Simulation summary

TaKAs2 [I-42d], (001) in-plane biaxial strain of -0.8% by HSE06 → mean atomic volume 34.0 Å3/atom